Calculated properties

Q: What does LDA give for Mn₂Ni₄Zn₃(1 1 0) surface [#12] (9.9 Å slab)?
A: The net spin moment is 0.9 μB/atom.